DFT results

With r2SCAN+rVV10, we obtain for triclinic K₂VSeS₂ [No. 2] an energy spacing of the two uppermost valence bands of 1.06 eV.

With r2SCAN+rVV10, we obtain for tetragonal Sr₂PbCl₆ [No. 136] an energy spacing of the two uppermost valence bands of 0.00 eV.

Calculations on rhombohedral Cs₂NaBiCl₆ (caesium sodium bismuth chloride) [No. 148] with r2SCAN+rVV10 yield an energy spacing of the two uppermost valence bands of 0.56 eV.

With r2SCAN, we obtain for orthorhombic Na₄(AsO₄)(OH) [No. 62] an energy spacing of the two uppermost valence bands of 0.00 eV.

Calculations on tetragonal BaCuTeF [No. 129] with r2SCAN yield an energy spacing of the two uppermost valence bands of 0.00 eV.

With r2SCAN+rVV10, we obtain for trigonal ScInSnCl₆ [No. 149] an energy spacing of the two uppermost valence bands of 0.85 eV.

With r2SCAN+rVV10, we obtain for In2ThSnTe4 [P2/m] an energy spacing of the two uppermost valence bands of 1.02 eV.

With r2SCAN+rVV10, we obtain for orthorhombic C₆H₂K₂N₂O₄ [No. 62] an energy spacing of the two uppermost valence bands of 0.00 eV.